Simulation summary

Crystal & Space group & Case & Functional & DOS near E_F (about ±0.4 eV) [states/eV per atom] & Degree of spin polarisation around E_F [%] & Total spin magnetic moment of the cell [μ_B] & Maximum spin magnetic moment on a single atom [μ_B] \\
\hline
VMnB₄ & No. 47 & neutral manganese vacancy defect, 24-atom cell & DFT-PBEsol & 0.414 & 6.20 & 4.118 & 2.017 \\